- VMn3 (Pm-3m): DFT (LDA) (remark: doubtful: it includes the strain energy of another functional's geometry) E_f 0.06 eV atom⁻¹
- Mo2IrNiSi2 (F-43m): DFT-PBEsol E_f -0.11 eV atom⁻¹
- NbFe2 (Fd-3m, No. 227): DFT-r2SCAN E_f -0.02 eV atom⁻¹ [lab value: NbFe2 (P63/mmc): formation enthalpy = -11.1 kcal/mol, or -0.16 eV/atom (298 K)]
- Li2SnO3 (Cmc2_1, No. 36): SevenNet-0+D3(BJ) (machine-learned potential) E_f -1.89 eV atom⁻¹